r²SCAN+rVV10 predicts that a neutral S atom on Si's site in clean Si(001)-2x1 (2.36 nm² cell) (remark: the dopant has lost some of that site's bonds; the reference's carrier lies at the surface, so it depends on that one's depth) has a mean length of the S atom's bonds to the host (in the sixth atomic layer) of 2.33 Å.
r²SCAN+rVV10 gives a neutral S atom on C's site in clean diamond(001)-2×1 (1.01 nm² cell) (remark: a carrier lies partly on the slab's underside; its electronic state is in doubt; the reference's carrier lies at the surface, so it depends on that one's depth) a mean length of the S atom's bonds to the host (in the third atomic layer (between the dimer rows)) of 1.75 Å, a mean length of the S atom's bonds to the host (in the third atomic layer (under a dimer row)) of 1.73 Å, a mean length of the S atom's bonds to the host (in the fourth atomic layer (between the dimer rows)) of 1.75 Å, a mean length of the S atom's bonds to the host (in the fourth atomic layer (under a dimer row)) of 1.70 Å, a mean length of the S atom's bonds to the host (in the sixth atomic layer) of 1.70 Å and a mean length of the S atom's bonds to the host (in the ninth atomic layer) of 1.71 Å.